DFT (r2SCAN) predicts that an H atom (of a hydroxyl; nearest O at 0.991 and 1.74 Å; its O has Zn at 2.02 Å (which has 4 O), Ga at 2.16 Å (5 O), In at 2.32 Å (6 O)) at interstitial H (charge +1; as a hydroxyl; nearest metals Zn at 2.4 Å, Zn at 2.5 Å, In at 2.6 Å, Ga at 2.9 Å and In at 3.0 Å) in a-InGaZnO$_4$ model prepared by cooling at 3 K/ps (remark: such values missed their lab check, which had only other elements; a learned potential made the glass; includes a lasting rearrangement of the glass) has a quadrupole coupling C_Q of ²H of 0.218 MHz and a field-gradient asymmetry η of 0.05.